{"compound": "clean W(100)", "system": "one impact of a neutral 8 eV He atom, incident along the normal, on a line that passes 1.41 Å from W at the top and 1.74 Å from W at the top, slab at 0 K, at the moment of the greatest force on the projectile", "method": "r2SCAN molecular dynamics", "remark": "one trajectory, not a mean", "force on the projectile [eV/Å]": 13.2, "distance from the projectile to the nearest W atom [Å]": 1.43, "depth of the projectile (below the host's highest atom, negative above it) [Å]": 0.12}